Computed values

We ran optB88-vdW on HfZr₂N₃ in P3̄m1, #164 and found that its atomic volume is 12.0 Å3/atom. When ordered In₀.₅Ga₀.₅Te in P6₃mc, #186 is calculated with PBE+D3(BJ), the D_calc is 5.604 g/cm^3, the average nearest-neighbor distance is 2.696 Å, the a is 4.188 Å, the unit cell dimension c is 17.16 Å and the average nearest-neighbor distance at the 3-coordinate Te site is 2.774 Å. We ran PET-OMat-S (machine-learned potential) on CuPt-ordered Ga₀.₅Al₀.₅As in R3m, #160 and found that its min. optical phonon freq. at Γ (imag. as negative) is 64.44 cm^-1. When RuWO₅ in Amm2, #38 (-1.5% equibiaxial strain in (100)) is calculated with DFT-r2SCAN, the density of states at the Fermi energy is 0.245 states/eV per atom.